How well do first-principles methods describe MgCu2-type TbAl2?

Lattice constant a. Calculations give 7.774 Å with PBEsol. Measurements give 7.87 Å.

Density. Calculations give 5.8 g/cm³ with BEEF-vdW and 5.84 g/cm³ with r²SCAN. Experiment gives 5.807 g/cm³ (X-ray density).